* Mn2Ni4PtPd in Pmmm, +2.25% biaxial strain in the (001) plane: hybrid DFT (HSE06) theoretical band gap 0.00 eV
* InSb3S2Te4 in Pm, under biaxial strain of +2% in the (001) plane, other dimensions fixed: evGW@r2SCAN theoretical band gap 0.62 eV
* Ti7Te in Fm-3m: PBEsol+DMFT theoretical band gap 0.00 eV
* ZrSrSb in I4/mmm, under biaxial strain of +3.6% in the (001) plane, other dimensions fixed: DFT (LDA) theoretical band gap 0.00 eV